Formula, Symmetry, Case, Theory, Result, measured
Ruddlesden-Popper Sr₂FeO₄, -, -, r²SCAN, crystallographic density D_x 5.37 g/cm3; decomposition energy (negative if stable) -22 meV/atom; E_coh 5.33 eV atom⁻¹; DOS(E_F) 0.11 per eV per atom, -
Fe14CoSi, Cmmm, -, r²SCAN, crystallographic density D_x 7.78 g/cm3; decomposition energy (negative if stable) 14 meV/atom; E_coh 4.76 eV atom⁻¹; DOS(E_F) 0.52 per eV per atom, -
ZrMoN2, P4/mmm, -, r²SCAN, crystallographic density D_x 7.94 g/cm3; decomposition energy (negative if stable) 222 meV/atom; E_coh 6.29 eV atom⁻¹; DOS(E_F) 0.34 per eV per atom, -
Sc₃OsO, Cmcm, -, r²SCAN, crystallographic density D_x 7.07 g/cm3; decomposition energy (negative if stable) 35 meV/atom; E_coh 6.14 eV atom⁻¹; DOS(E_F) 0.69 per eV per atom, -
NiSeO₄, Cmcm, -, r2SCAN+U, crystallographic density D_x 4.77 g/cm3; decomposition energy (negative if stable) -79 meV/atom, "density 4.808 g/cm³ (NiSO4 type, 298 K, X-ray density, X-ray powder diffraction)"
Ba₅Y₃S₈, R-3m, -, r²SCAN, crystallographic density D_x 4.55 g/cm3; decomposition energy (negative if stable) 51 meV/atom; E_coh 5.20 eV atom⁻¹; DOS(E_F) 0.34 per eV per atom, -
TlBa₂CuHgO₅, I4mm, -, r²SCAN, crystallographic density D_x 7.75 g/cm3; decomposition energy (negative if stable) 62 meV/atom; E_coh 4.03 eV atom⁻¹; DOS(E_F) 0.14 per eV per atom, -
TaNb₂W₂, Cmcm, -, r²SCAN, crystallographic density D_x 14.32 g/cm3; decomposition energy (negative if stable) 23 meV/atom; E_coh 7.40 eV atom⁻¹; DOS(E_F) 0.87 per eV per atom, -
NiAs-type TiSb, -, no spin, r²SCAN, crystallographic density D_x 6.39 g/cm3; E_coh 4.18 eV atom⁻¹; DOS(E_F) 0.829 per eV per atom, -
Zr₂CuGeSi₃, Cmcm, -, r²SCAN, crystallographic density D_x 5.86 g/cm3; decomposition energy (negative if stable) 13 meV/atom; E_coh 5.32 eV atom⁻¹; DOS(E_F) 0.27 per eV per atom, -
elpasolite Rb₂NaGaF₆, -, -, r²SCAN, crystallographic density D_x 4.27 g/cm3; decomposition energy (negative if stable) -51 meV/atom; E_coh 4.16 eV atom⁻¹, -
Rh₂FeSn, I4/mmm, -, OFR2, crystallographic density D_x 10.73 g/cm3; DOS(E_F) 0.34 per eV per atom, -
Sr₂Bi₂Se₅, P-3m1, -, r²SCAN, crystallographic density D_x 5.97 g/cm3; decomposition energy (negative if stable) 32 meV/atom; E_coh 3.58 eV atom⁻¹, -
YbCuW₂O₈, P2/c, -, r2SCAN+U, crystallographic density D_x 8.32 g/cm3; decomposition energy (negative if stable) -9 meV/atom; DOS(E_F) 0.52 per eV per atom, -
NbV3O8, Cm, -, r2SCAN+U, crystallographic density D_x 4.25 g/cm3; decomposition energy (negative if stable) 30 meV/atom, -
Pd₄Se, P-42₁c, -, r²SCAN, crystallographic density D_x 10.60 g/cm3; decomposition energy (negative if stable) -8 meV/atom; E_coh 3.96 eV atom⁻¹; DOS(E_F) 0.45 per eV per atom, density 10.74 g/cm³ (pycnometry)